Computed values

1. a-InGaZnO₄ cooled at a rate of 3 × 10¹² K/s, In atom (neighbours O at 2.10, 2.10, 2.21 and 2.21 Å; H at 1.85 Å; nearest metal Ga at 3.18 Å; 1.85 Å from the defect) at an O vacancy holding one H (charge +1; as H on metal; the missing O was bonded to 3 Ga; nearest metals Ga at 1.6 Å, Ga at 2.1 Å, Ga at 2.7 Å, Ga at 2.8 Å and In at 3.3 Å): DFT (r2SCAN) (remark: such values missed their lab check, which had only other elements; a learned potential made the glass; includes a lasting rearrangement of the glass) indium-115 quadrupolar coupling C_Q -182 MHz, EFG asymmetry parameter η 0.81